First-principles data

Crystal & Space group & System & Method & Remark & Fermi-contact hyperfine coupling a for silicon-29 [MHz] & A$_{dip}$(²⁹Si) (A∥ = A$_{iso}$ + 2A_dip) [MHz] \\
\hline
Si$_2$N$_2$O (disilicon dinitride oxide) & Cmc2$_1$ & substitutional fluorine on the oxygen site next to substitutional boron on the silicon site (FO–BSi), charge -1, spin 1/2, about C1 symmetry, nucleus: Si with 1 O at 1.63 Å and 3 N at 1.69 to 1.75 Å, 3.26 Å from the atom with the most spin & PBEsol on HSE06 geometries & this charge is never the stable one; the isotropic part lacks core polarization & -63.7 & -3.79 \\
low quartz (silica) & - & substitutional cadmium on the silicon site (CdSi), charge -1, spin 1/2, about C1 symmetry, nucleus: Si with 4 O at 1.60 to 1.66 Å, 1.66 Å from the atom with the most spin & r²SCAN on HSE06 geometries & the isotropic part lacks core polarization & 37.4 & -0.88 \\
HfSiO4 & I41/amd & Si on Hf's site next to Si on Hf's site, charge -1, spin 1/2, about C1 symmetry, nucleus: Si with 4 O at 1.67 to 2.07 Å, part of the defect and with the most spin & PBEsol on HSE06 geometries & this charge is never the stable one; the isotropic part lacks core polarization & -1579 & -50.9 \\
β-gallium oxide & - & substitutional zinc on the gallium site next to substitutional silicon on the gallium site (ZnGa–SiGa), charge +1, spin 1/2, on the Ga site with 4 O at a mean 1.84 Å and the Ga site with 4 O at a mean 1.84 Å, about C1 symmetry, nucleus: Si with 4 O at 1.63 to 1.66 Å, part of the defect, 4.72 Å from the atom with the most spin & DD-PBE0 on HSE06 geometries & the isotropic part lacks core polarization & 0.16 & -0.13 \\
Si (silicon) & - & substitutional tellurium atom next to a substitutional gold atom (TeSi–AuSi), charge 0, spin 1/2, about Cs symmetry, nucleus: Si with 3 Si at 2.32 to 2.36 Å and 1 Au at 2.37 Å, 2.37 Å from the atom with the most spin, mean of 2 alike & HSE06 & the isotropic part lacks core polarization & -99.9 & -22.2 \\
4H-silicon carbide & - & substitutional germanium on the silicon site next to substitutional beryllium on the silicon site (GeSi–BeSi), 4H polytype, charge -1, spin 1/2, on the hexagonal site of Si and the hexagonal site of Si, about C1 symmetry, nucleus: Si with 4 C at 1.85 to 1.90 Å, 1.85 Å from the atom with the most spin, mean of 2 alike & HSE06 & the isotropic part lacks core polarization & 25.0 & 0.57 \\
zircon-type ZrSiO$_4$ & - & substitutional aluminum on the silicon site (AlSi), charge 0, spin 1/2, about Cs symmetry, nucleus: Si with 4 O at 1.62 to 1.64 Å, 3.98 Å from the atom with the most spin & PBEsol on HSE06 geometries & a lower, rearranged state exists; the isotropic part lacks core polarization & 0.66 & -0.13 \\
ferroelectric orthorhombic hafnium oxide & - & substitutional tantalum on the hafnium site next to substitutional silicon on the hafnium site (TaHf–SiHf), charge -2, spin 1/2, about C1 symmetry, nucleus: Si with 3 O at 1.75 to 1.83 Å, part of the defect, 3.6 Å from the atom with the most spin & DD-PBE0 on HSE06 geometries & the electron may be partly the host's own; the isotropic part lacks core polarization & 3.06 & -0.32 \\
zinc-blende SiGe & F-43m & interstitial Zn, an ordered alloy, charge +1, spin 1/2, about Td symmetry, nucleus: Si with 4 Ge at 2.40 Å, 9.91 Å from the atom with the most spin, mean of 12 alike & PBEsol on HSE06 geometries & another electronic state than HSE06's; not a gapped ground state in this method; the isotropic part lacks core polarization & 0.09 & 0.01 \\
beta-silicon nitride & - & substitutional technetium on the silicon site (TcSi), charge +1, spin 1, about Cs symmetry, nucleus: Si with 4 N at 1.72 to 1.76 Å, 3.23 Å from the atom with the most spin, mean of 2 alike & r²SCAN on HSE06 geometries & the isotropic part lacks core polarization & -11.2 & -1.21 \\
zinc-blende InP & F-43m & Si on P's site, charge 0, spin 1/2, about Cs symmetry, nucleus: Si with 4 In at 2.55 to 2.65 Å, part of the defect and with the most spin & HSE06 & sensitive to the k-mesh; the isotropic part lacks core polarization & -2.45 & -33.4 \\
GaAs (gallium arsenide) & - & gallium vacancy defect next to substitutional silicon on the gallium site (VGa–SiGa), charge 0, spin 1, about C1 symmetry, nucleus: Si with 4 As at 2.36 to 2.40 Å, part of the defect, 6.11 Å from the atom with the most spin & PBEsol on HSE06 geometries & the ground state is unsure; the isotropic part lacks core polarization & -1.46 & -0.56 \\
zinc blende boron nitride & - & nitrogen vacancy defect next to substitutional silicon on the boron site (VN–SiB), charge 0, spin 1, about C3v symmetry, nucleus: Si with 3 N at 1.85 Å and 3 B at 2.18 Å, part of the defect and with the most spin & HSE06 & the isotropic part lacks core polarization & 57.7 & 13.1 \\
alpha-alumina & R$\bar{3}$c & aluminum vacancy defect next to substitutional silicon on the aluminum site (VAl–SiAl), charge -1, spin 1/2, about C1 symmetry, nucleus: Si with 6 O at 1.75 to 1.88 Å, part of the defect, 7.92 Å from the atom with the most spin & HSE06 & the isotropic part lacks core polarization & 0.20 & -0.10 \\
monoclinic zirconia & - & substitutional yttrium on the zirconium site next to substitutional silicon on the zirconium site (YZr–SiZr), charge 0, spin 1/2, about C1 symmetry, nucleus: Si with 4 O at 1.63 to 1.69 Å, part of the defect, 3.23 Å from the atom with the most spin & HSE06 & a lower, rearranged state exists; the isotropic part lacks core polarization & 0.77 & -0.28 \\